First-principles data

compound  space group  case  functional  result
(101) Ir3RuO8 surface  Immm, No. 71  Ru-terminated, with O beneath and, on the other side, O-terminated, with IrO2, O and Ir beneath  r²SCAN  average surface energy 2.43 J/m²; mean direction-averaged surface stress (tensile positive) -0.2 N/m
(010) ZrCa2S4 surface  Pbam, No. 55  S-terminated, with Zr beneath and, on the other side, Ca-terminated, with S beneath  r²SCAN  average surface energy 0.60 J/m²; occupied surface-state energy referenced to the valence band top 0.19 eV; mean direction-averaged surface stress (tensile positive) 0.2 N/m
SrMnNiP2  I-4m2  (103) surface, ending in Mn over P and, on the other side, ending in Ni over P  r²SCAN  average surface energy 0.76 J/m²; mean direction-averaged surface stress (tensile positive) 0.8 N/m
(011) In3Ir2TiHf2 surface  Amm2, No. 38  HfIn-terminated, with In beneath and, on the other side, In-terminated, with Ir and Hf beneath  r²SCAN  average surface energy 1.66 J/m²; mean direction-averaged surface stress (tensile positive) 1.7 N/m
(10-11) Sn3Zr5Si surface  P63/mcm, No. 193  Zr2Si-terminated, with Sn beneath and, on the other side, Sn-terminated, with Zr beneath  r²SCAN  average surface energy 1.74 J/m²; mean direction-averaged surface stress (tensile positive) 1.4 N/m
Ca4Ag3Sn  R-3m  (0001) surface, ending in Ag over Ca, Ag, Ca and Sn and, on the other side, ending in Ca over Ag, Ca and Sn  r²SCAN  average surface energy 0.75 J/m²; mean direction-averaged surface stress (tensile positive) 0.5 N/m
(110) A15 RhNb3 surface  -  Nb-terminated, with Rh beneath and, on the other side, Nb-terminated, with Nb and Rh beneath  r²SCAN  average surface energy 2.86 J/m²; mean direction-averaged surface stress (tensile positive) 1.9 N/m
Si2BP  I-42d  (112) surface, ending in Si over Si and BP and, on the other side, ending in BP over Si  r²SCAN  average surface energy 1.66 J/m²; unoccupied surface-state position below the conduction band edge 0.29 eV; mean direction-averaged surface stress (tensile positive) 0.6 N/m
(110) AuTa2 surface  P42/mnm, No. 136  Ta6Au2-terminated, with TaAu2 beneath and, on the other side, TaAu2-terminated, with Ta2Au2 beneath  r²SCAN  average surface energy 2.35 J/m²; mean direction-averaged surface stress (tensile positive) 1.5 N/m
(001) Al7CoBi4O18 surface  P2, No. 3  terminated by Bi (out of BiAl), with 2 O, Al (out of BiAl), O, O and Al2O beneath and, on the other side, terminated by Bi (out of BiAl), with 2 O, Al (out of BiAl), O, O and CoAlO beneath  r²SCAN+U  average surface energy 0.93 J/m²; unoccupied surface-state position below the conduction band edge 0.92 eV; mean direction-averaged surface stress (tensile positive) 1.7 N/m
(211) Ga3Li4Si3O12Br surface  P-43n, No. 218  O-terminated, with O, a half-occupied layer of Li, Li (out of LiO) and GaSiO beneath and, on the other side, terminated by O (out of LiO), with a half-occupied layer of Li and O beneath  r²SCAN  average surface energy 1.19 J/m²; occupied surface-state energy referenced to the valence band top 1.38 eV; unoccupied surface-state position below the conduction band edge 0.44 eV; mean direction-averaged surface stress (tensile positive) -0.2 N/m
(100) Ga4RuSc5 surface  P4/mmm, No. 123  RuGa4-terminated, with 5 Sc beneath and, on the other side, terminated by 5 Sc, with RuGa4 beneath  r²SCAN  average surface energy 1.80 J/m²; mean direction-averaged surface stress (tensile positive) 1.1 N/m
ScO (scandium(II) oxide)  Pmmn, No. 59  (010) surface, ScO-terminated, with O beneath and, on the other side, O-terminated, with Sc beneath  r²SCAN  average surface energy 1.14 J/m²; mean direction-averaged surface stress (tensile positive) -0.5 N/m
MgHgSn2As4  I-4  (001) surface, ending in half a plane of As over HgSn and, on the other side, ending in half a plane of As over MgSn  r²SCAN+rVV10  average surface energy 0.73 J/m²; mean direction-averaged surface stress (tensile positive) 1.0 N/m
(10-10) Al9Co2Sr surface  P6/mmm, No. 191  terminated by 2 Al, with Co beneath and, on the other side, SrAl-terminated, with 2 Al beneath  r²SCAN  average surface energy 1.39 J/m²; mean direction-averaged surface stress (tensile positive) 0.8 N/m
(10-11) Y8Si3AsTe4 surface  R-3m, No. 166  terminated by 2 Y, with Si2Te2 beneath and, on the other side, terminated by 2 Y, with SiAsTe2 beneath  r²SCAN+rVV10  average surface energy 1.49 J/m²; mean direction-averaged surface stress (tensile positive) -0.3 N/m
(110) Co9Si4B2 surface  I-42m, No. 121  terminated by 2 Co, with Si beneath and, on the other side, CoSi2-terminated, with 2 Co beneath  r²SCAN  average surface energy 2.43 J/m²; mean direction-averaged surface stress (tensile positive) 2.2 N/m
(001) Ni7Fe5 surface  C2/m, No. 12  Fe2Ni-terminated, with FeNi2 beneath and, on the other side, FeNi2-terminated, with FeNi2 and FeNi2 beneath  r²SCAN  average surface energy 2.50 J/m²; mean direction-averaged surface stress (tensile positive) 2.5 N/m
(100) IrFe7 surface  P4/mmm, No. 123  terminated by 4 Fe, with Fe3Ir beneath and, on the other side, Fe3Ir-terminated, with 4 Fe beneath  r²SCAN  average surface energy 2.53 J/m²; mean direction-averaged surface stress (tensile positive) 2.0 N/m
(103) Bi2ZnSr surface  I4/mmm, No. 139  Bi-terminated, with Sr beneath and, on the other side, Sr-terminated, with Zn beneath  r²SCAN+rVV10  average surface energy 0.59 J/m²; mean direction-averaged surface stress (tensile positive) 0.4 N/m
(10-11) Zn5Y surface  P6/mmm, No. 191  YZn2-terminated, with Zn beneath and, on the other side, Zn-terminated, with Zn and Zn beneath  r²SCAN  average surface energy 1.36 J/m²; mean direction-averaged surface stress (tensile positive) 1.5 N/m
(100) Pt11Zr9 surface  I4/m, No. 87  Zr-terminated, with Zr and 2 Pt beneath and, on the other side, ZrPt3-terminated, with Zr beneath  r²SCAN  average surface energy 1.92 J/m²; mean direction-averaged surface stress (tensile positive) 1.6 N/m
(001) AlSc5 surface  Cmmm, No. 65  terminated by 3 Sc, with Sc2Al beneath and, on the other side, Sc2Al-terminated, with 3 Sc beneath  r²SCAN  average surface energy 1.25 J/m²; mean direction-averaged surface stress (tensile positive) 1.1 N/m
LaZn2GaAl  Imm2  (001) surface, ending in La over Ga and, on the other side, ending in Zn over ZnAl  r²SCAN  average surface energy 1.37 J/m²; mean direction-averaged surface stress (tensile positive) 0.2 N/m